| crystal | space group | functional | remark | excess enthalpy over a mechanical mixture of Fm3̄m ZnO and Fm3̄m CuO [meV atom⁻¹] |
|---|---|---|---|---|
| Cu₃O₄Zn | Pm3̄m | vdW-DF-C09 | doubtful: the cell and its end members may not have kept one structure | -8.153 |